Calculated properties

Within r²SCAN+rVV10, defect chalcopyrite CdAl2Se4 [I-4] is found to have a shortest Al–Se distance of 2.40 Å and a shortest Cd–Se distance of 2.65 Å.
In3VO7 [Cmcm] was studied in r2SCAN, where its shortest V–O distance equals 1.75 Å and its shortest In–O distance equals 2.19 Å.
the thallium uranium molybdenum oxide Tl2U3MoO12 [C2/m] was studied in r²SCAN+U, where its shortest U–O distance equals 1.96 Å, its shortest Mo–O distance equals 1.99 Å and its shortest Tl–O distance equals 2.84 Å.
Within r2SCAN, RbGe3TaO9 [P-6c2] is found to have a shortest Ge–O distance of 1.73 Å, a shortest Ta–O distance of 1.97 Å and a shortest Rb–O distance of 3.00 Å.
MgCr2Se4 [Fd-3m] was studied in r2SCAN, where its shortest Cr–Se distance equals 2.55 Å and its shortest Mg–Se distance equals 2.55 Å.
Zn2HfO4 [C2/m] was studied in r2SCAN, where its shortest Zn–O distance equals 1.89 Å and its shortest Hf–O distance equals 2.09 Å.
divanadium trioxide [Iba2] was studied in r²SCAN+U, where its shortest V–O distance equals 1.96 Å.
Within r2SCAN, the barium dysprosium palladium oxide BaDy2PdO5 [P4/mbm] is found to have a shortest Pd–O distance of 2.00 Å, a shortest Dy–O distance of 2.22 Å and a shortest Ba–O distance of 2.93 Å.
Within r2SCAN, MgMoO4·H2O [P-1] is found to have a shortest O–H distance of 0.97 Å, a shortest Mo–O distance of 1.73 Å and a shortest Mg–O distance of 2.03 Å.
As2Se2S [R3m] was studied in r²SCAN+rVV10, where its shortest As–S distance equals 2.52 Å and its shortest As–Se distance equals 2.60 Å.
Sr10(PO4)6S [P-3] was studied in r2SCAN, where its shortest P–O distance equals 1.54 Å, its shortest Sr–O distance equals 2.49 Å and its shortest Sr–S distance equals 3.03 Å.
Cu2Cr3GeS8 [R-3m] was studied in r2SCAN, where its shortest Cu–S distance equals 2.26 Å, its shortest Cr–S distance equals 2.39 Å and its shortest Ge–S distance equals 2.42 Å.
Within r2SCAN, Y5Al3C4 [P4/mbm] is found to have a shortest Al–C distance of 2.06 Å, a shortest Y–C distance of 2.44 Å and a shortest Y–Al distance of 3.10 Å.
Within r²SCAN+U, BiCrAsO6 [C2] is found to have a shortest As–O distance of 1.82 Å, a shortest Cr–O distance of 1.83 Å and a shortest Bi–O distance of 2.31 Å.
the yttrium manganese iron oxide Y2MnFeO6 [P2_1/c] was studied in r²SCAN+U, where its shortest Mn–O distance equals 1.92 Å, its shortest Fe–O distance equals 1.95 Å and its shortest Y–O distance equals 2.25 Å.
Within r²SCAN+rVV10, SrH4P2O6 [P-1] is found to have a shortest H–O distance of 0.99 Å, a shortest H–P distance of 1.40 Å, a shortest P–O distance of 1.50 Å and a shortest Sr–O distance of 2.49 Å.